- Zn_W in a-WN, averaged over the different sites: RPBE on r2SCAN geometries (remark: not checked against measurements; a learned potential made the glass; only 1 site gave a value; sites were chosen for an easy hop of the host's atom) vacancy-mediated migration barrier into an adjacent W vacancy 0.10 eV
- Si_W in a-WN, averaged over the different sites: r2SCAN (remark: not checked against measurements; a learned potential made the glass; some hops don't start from their lowest state; sites were chosen for an easy hop of the host's atom) vacancy-mediated migration barrier into an adjacent W vacancy 0.52 eV
- Rh_W in a-Ru$_{46}$W$_{28}$N$_{26}$, averaged over the different sites: PBEsol on r2SCAN geometries (remark: not checked against measurements; a learned potential made the glass; only 2 sites gave a value; sites were chosen for an easy hop of the host's atom) vacancy-mediated migration barrier into an adjacent W vacancy 0.98 eV
- Be on W's site in amorphous W2N, mean over sites: RPBE on r2SCAN geometries (remark: not checked against measurements; a learned potential made the glass; some hops end in hardly any well; sites were chosen for an easy hop of the host's atom) vacancy-mediated migration barrier into an adjacent W vacancy 0.78 eV
- Cu_W in a-W$_2$N, averaged over the different sites: RPBE on r2SCAN geometries (remark: not checked against measurements; a learned potential made the glass; only 2 sites gave a value; sites were chosen for an easy hop of the host's atom) vacancy-mediated migration barrier into an adjacent W vacancy 0.31 eV, vacancy-mechanism activation energy referenced to W self-diffusion, ΔE$_m$ − E$_b$ with E$_b$ positive for attraction -0.89 eV
- Al_W in a-W$_{50}$Si$_{20}$N$_{30}$, averaged over the different sites: r2SCAN (remark: not checked against measurements; a learned potential made the glass; other atoms move most in some hops; sites were chosen for an easy hop of the host's atom) vacancy-mediated migration barrier into an adjacent W vacancy 0.85 eV
- Ir_W in a-W$_4$N, averaged over the different sites: RPBE on r2SCAN geometries (remark: not checked against measurements; a learned potential made the glass; other atoms move most in some hops; sites were chosen for an easy hop of the host's atom) vacancy-mediated migration barrier into an adjacent W vacancy 0.77 eV
- Ir on W's site in amorphous Ru46W28N26, mean over sites: PBEsol on r2SCAN geometries (remark: not checked against measurements; a learned potential made the glass; some hops end in hardly any well; only 2 sites gave a value; sites were chosen for an easy hop of the host's atom) vacancy-mediated migration barrier into an adjacent W vacancy 1.36 eV, vacancy-mechanism activation energy referenced to W self-diffusion, ΔE$_m$ − E$_b$ with E$_b$ positive for attraction 0.00 eV
- Au_W in a-W$_2$N, averaged over the different sites: PBEsol on r2SCAN geometries (remark: not checked against measurements; a learned potential made the glass; some hops end in hardly any well; only 2 sites gave a value; sites were chosen for an easy hop of the host's atom) vacancy-mediated migration barrier into an adjacent W vacancy 0.37 eV, vacancy-mechanism activation energy referenced to W self-diffusion, ΔE$_m$ − E$_b$ with E$_b$ positive for attraction -1.11 eV
- Al_W in a-W$_{64}$B$_{20}$N$_{16}$, averaged over the different sites: PBEsol on r2SCAN geometries (remark: not checked against measurements; a learned potential made the glass; other atoms move most in some hops; some hops don't start from their lowest state; sites were chosen for an easy hop of the host's atom) vacancy-mediated migration barrier into an adjacent W vacancy 0.07 eV, vacancy-mechanism activation energy referenced to W self-diffusion, ΔE$_m$ − E$_b$ with E$_b$ positive for attraction -0.77 eV
- Be on W's site in amorphous WN, mean over sites: PBEsol on r2SCAN geometries (remark: not checked against measurements; a learned potential made the glass; only 1 site gave a value; sites were chosen for an easy hop of the host's atom) vacancy-mediated migration barrier into an adjacent W vacancy 0.29 eV
- Rh on W's site in amorphous WN, mean over sites: RPBE on r2SCAN geometries (remark: not checked against measurements; a learned potential made the glass; some hops end in hardly any well; sites were chosen for an easy hop of the host's atom) vacancy-mediated migration barrier into an adjacent W vacancy 0.80 eV
- Ru_W in a-W$_{39}$Si$_{23}$N$_{38}$, averaged over the different sites: r2SCAN (remark: not checked against measurements; a learned potential made the glass; sites were chosen for an easy hop of the host's atom) vacancy-mediated migration barrier into an adjacent W vacancy 1.22 eV
- Ti_W in a-W$_2$N, averaged over the different sites: RPBE on r2SCAN geometries (remark: not checked against measurements; a learned potential made the glass; some hops don't start from their lowest state; sites were chosen for an easy hop of the host's atom) vacancy-mediated migration barrier into an adjacent W vacancy 0.81 eV
- Al_W in a-W$_2$N, averaged over the different sites: RPBE on r2SCAN geometries (remark: not checked against measurements; a learned potential made the glass; some hops end in hardly any well; some hops don't start from their lowest state; sites were chosen for an easy hop of the host's atom) vacancy-mediated migration barrier into an adjacent W vacancy 0.86 eV, vacancy-mechanism activation energy referenced to W self-diffusion, ΔE$_m$ − E$_b$ with E$_b$ positive for attraction -0.75 eV
- Sn_W in a-WN, averaged over the different sites: RPBE on r2SCAN geometries (remark: not checked against measurements; a learned potential made the glass; sites were chosen for an easy hop of the host's atom) vacancy-mediated migration barrier into an adjacent W vacancy 0.27 eV